DFT results

Formula & System & Method & Remark & Onset of the O K-edge absorption (where the cross-section reaches 0.25 Mb) [eV] & Centroid of the O K-edge absorption (over 528 to 548 eV) [eV] & Peak energy of the O K-edge absorption (1st of 4 peaks) [eV] & Peak energy of the O K-edge absorption (2nd of 4 peaks) [eV] & Peak energy of the O K-edge absorption (3rd of 4 peaks) [eV] & Peak energy of the O K-edge absorption (4th of 4 peaks) [eV] \\
\hline
low-density a-InGaZnO₄ model with ρ = 5.24 g·cm⁻³ & O atom (neighbours In at 2.07 Å (which has 5 O), In at 2.13 Å (6 O), In at 2.15 Å (5 O)), defect-free, melt-quenched sample 6, broadened by 1 eV, energy scale aligned to the experimental peak of ZnO & LAK with a full core hole on r2SCAN geometries & such values missed their lab check; a learned potential made the glass & 530.98 & 538.22 & 532.5 & 537.7 & 540.1 & 545.2 \\